First-principles data

We ran HSE on the point defect Ta_i in AlN (remark: a lower state may be missing; this method missed its lab check on levels) and found that its zero phonon line (hole capture at charge +2) is 2.97 eV, its relaxation energy (hole capture at charge +2) is 0.66 eV, its mean phonon energy (hole capture at charge +2) is 82 meV, its lower bound on the Huang Rhys factor (hole capture at charge +2) is 8.1, its classical barrier to nonradiative capture (hole capture at charge +2) is 2.00 eV and its emission peak if radiative (hole capture at charge +2) is 2.30 eV.

We ran DD-RSH-CAM on the point defect As_Se in ZnSe (remark: a lower state may be missing; this method missed its lab check on levels) and found that its zero phonon line (electron capture at charge 0) is 2.15 eV, its relaxation energy (electron capture at charge 0) is 0.45 eV, its mean phonon energy (electron capture at charge 0) is 25 meV, its lower bound on the Huang Rhys factor (electron capture at charge 0) is 18.2, its classical barrier to nonradiative capture (electron capture at charge 0) is 1.61 eV and its emission peak if radiative (electron capture at charge 0) is 1.70 eV.

We ran DD-RSH-CAM on Nb on Al's site in zinc-blende AlAs (F-43m) and found that its zero phonon line (electron capture at charge +1) is 1.54 eV, its relaxation energy (electron capture at charge +1) is 0.16 eV, its mean phonon energy (electron capture at charge +1) is 39 meV, its lower bound on the Huang Rhys factor (electron capture at charge +1) is 4.2, its classical barrier to nonradiative capture (electron capture at charge +1) is 2.90 eV and its emission peak if radiative (electron capture at charge +1) is 1.38 eV.

When the point defect Li_i in diamond (C) is calculated with r2SCAN with HSE06 band edges (remark: the carriers may be the host's own; a lower state may be missing), the zero phonon line (hole capture at charge 0) is 4.59 eV, the relaxation energy (hole capture at charge 0) is 1.24 eV, the mean phonon energy (hole capture at charge 0) is 78 meV, the lower bound on the Huang Rhys factor (hole capture at charge 0) is 15.9, the classical barrier to nonradiative capture (hole capture at charge 0) is 2.27 eV and the emission width at 300 K (hole capture at charge 0) is 0.77 eV.